| formula | symmetry | method | result |
|---|---|---|---|
| GaMoF4 | I41md, tetragonal | r2SCAN+U | crystallographic density Dx 4.13 g/cm^3; ΔE vs. competing phases 254 meV/atom |
| Na5Ba2MnSi2 | Amm2, orthorhombic | r2SCAN | crystallographic density Dx 2.44 g/cm^3; ΔE vs. competing phases 19 meV/atom; cohesive energy 2.42 eV per atom; N(EF) 0.38 per eV per atom |
| RaSrHf2O6 | Pmma, orthorhombic | r2SCAN | crystallographic density Dx 8.82 g/cm^3; ΔE vs. competing phases 17 meV/atom; cohesive energy 6.90 eV per atom |
| U3ZrN4Te2 | P4/mmm | r2SCAN | crystallographic density Dx 9.65 g/cm^3; ΔE vs. competing phases 19 meV/atom; cohesive energy 6.23 eV per atom; N(EF) 0.27 per eV per atom |